Simulation summary

Compound & measured & Functional & Remark & Result \\
\hline
Ag(111)/4H-type SiC(101̄0) interface & - & r2SCAN+rVV10 & - & interfacial distance 1.83 Å \\
YInO3/KNbO3 on KNbO3(001) & - & a dielectric-dependent hybrid+SOC & - & hole barrier from YInO₃ into KNbO₃ 0.008 eV; theoretical band gap E_g of YInO₃ 4.822 eV; theoretical band gap E_g of KNbO₃ 2.889 eV \\
I4/mcm Ta2Si(211) on F-43m InSb(110) & - & r2SCAN+rVV10 & - & minimum interfacial distance 2.70 Å; interface dipole potential 0.26 eV \\
Ag(110)/single-layer arsenene & - & r2SCAN+rVV10 with HSE06 band edges & this method failed a lab check: a barrier's change between two contacts, against spectra & Φ_Bn 0.519 eV; Φ_Bp 1.585 eV \\
Pd(111)/MgO(110) interface & Pd on MgO: work of adhesion 1.11 J/m² ((100) face, solid metal particles, ultrahigh vacuum, HRTEM particle shape) & r2SCAN+rVV10 & this method failed a lab check: a work of adhesion's change between two substrates & interfacial cleavage energy 2.08 J/m2; W_ad (capped at 2γ_metal) 2.08 J/m2; equilibrium wetting angle θ_eq 84 degrees \\
SrCuAs(101̄0) with a Cu₂ZnSiTe₄(001) overlayer & - & r2SCAN+rVV10 with HSE06 band edges & - & hole barrier from Cu₂ZnSiTe₄ into SrCuAs -0.77 eV; electron barrier from SrCuAs into Cu₂ZnSiTe₄ -0.41 eV \\
β-Al₁.₅In₀.₂₅Ga₀.₂₅O₃/β-Ga₀.₇₅Al₁.₂₅O₃ heterojunction on a (010) β-Ga₂O₃ substrate & - & a dielectric-dependent hybrid+SOC & - & electron barrier from β-Al1.5In0.25Ga0.25O3 into β-Ga0.75Al1.25O3 0.315 eV; theoretical band gap E_g of β-Al₁.₅In₀.₂₅Ga₀.₂₅O₃ 6.176 eV; theoretical band gap E_g of β-Ga0.75Al1.25O3 6.367 eV \\
ThN(111)/hexagonal GaN(0001)A junction & - & r2SCAN+rVV10 & this method failed a lab check: work of separation & work of separation (WoS) 3.78 J/m2 \\
ZnSnAs₂(100) with a MgGeAs₂(001) overlayer & - & r2SCAN+rVV10 with dielectric-dependent hybrid r2SCAN band edges & not checked against measurements & hole barrier from MgGeAs₂ into ZnSnAs₂ -0.34 eV; electron barrier from ZnSnAs₂ into MgGeAs₂ 0.72 eV \\
Sr₃GaN₃(0001)/Cs₂O(0001) junction & - & r2SCAN+rVV10 & - & work of separation (WoS) 0.25 J/m2; minimum interfacial distance 3.66 Å; interface dipole potential 0.59 eV \\
Si(111) contacted by YB₁₂ & - & r2SCAN with HSE06 band edges & this method failed its lab check & Φ_Bn 0.24 eV; Φ_Bp 0.87 eV \\
CuGaSe₂(101)/CuInSe₂(101) junction & - & r2SCAN+rVV10 & - & interfacial separation energy per unit area 1.17 J/m2; minimum distance across the interface 2.42 Å; interface dipole energy -0.12 eV \\
AlGaAs₂(001) contacted by Au₃In & - & r2SCAN with HSE06 band edges & this method failed its lab check & Φ_Bn 1.08 eV; Φ_Bp 0.66 eV \\
monolayer α-In2Se3 (tetrahedral In down) on Cu(100) & - & r2SCAN+rVV10 with HSE06 band edges & this method failed a lab check: a barrier's change between two contacts, against spectra & Φ_Bn 0.252 eV; Φ_Bp 1.286 eV \\
ScPt(110)/Rb₂Se(110) junction & - & r2SCAN+rVV10 & this method failed a lab check: work of separation & work of separation (WoS) 0.77 J/m2 \\
a-HfSiO₄ with an In₃Hf overlayer & - & DFT (r2SCAN) & a learned potential made the glass; this method failed a lab check: effective work function on HfO₂ & effective workfunction Φ_eff 4.269 eV \\